First-principles data

1. (100)-oriented pyrite-type RhSe<sub>2</sub> surface (space group No. 205), outermost layer Se, subsurface Rh: r2SCAN tensile surface stress averaged over directions 2.6 N/m
2. MgHfZn4 (space group P6/mmm), (10-10) surface, ending in 2 Zn over MgHf: r2SCAN tensile surface stress averaged over directions 1.6 N/m
3. (0001)-oriented K<sub>5</sub>AuP<sub>2</sub> surface (space group No. 194), outermost layer K, subsurface P: r2SCAN+rVV10 tensile surface stress averaged over directions 0.5 N/m
4. (001)-oriented AgAs<sub>3</sub>O<sub>8</sub> surface (space group No. 12), outermost layer half a layer of Ag, subsurface O: r2SCAN tensile surface stress averaged over directions 0.2 N/m